{"formula": "gaseous WCl5(OtBu)⁺", "case": "doublet, cation of: (tert-butoxo)pentachlorotungsten", "xc": "ωB97X-D3(BJ)", "remark": "the ion is at best metastable", "largest chlorine–tungsten–oxygen bond angle [deg]": 159}